Computed values

* triclinic In2Al2SbPAs2 in #1, P1 atomic arrangement with 67% mixed pairs: LDA electron band mass 0.06 mₑ